According to MACE-MPA-0 (machine-learned potential), Hf4AgAu3Cu16 (space group P-43m) has a bulk elastic modulus of 146 GPa.
At the r2SCAN+SOC level, cadmium substituting for calcium (3-fold site) in Ca8Pt5Au (space group I-4) (1 out of 16) shows a N(E) within ~0.4 eV of E_F of 0.404 states/eV per atom.
According to r2SCAN meta-GGA, a neutral vacant titanium site in NaTi2Cl6 (space group P-31m) (supercell of 27 atoms) has a mean radial shift ⟨Δr⟩ of the defect's first neighbours (negative if inward) of 0.131 angstrom and a largest displacement of a host atom of 0.194 angstrom.
According to r2SCAN meta-GGA, a (101)-oriented CuHfP2 surface (space group P4/nmm) (9.9 Å thin film) has an average nearest-neighbor distance ⟨d_NN⟩ of 2.446 angstrom, a z_max − z_min of the slab's atomic positions of 9.268 angstrom and a shortest interatomic distance of 2.332 angstrom.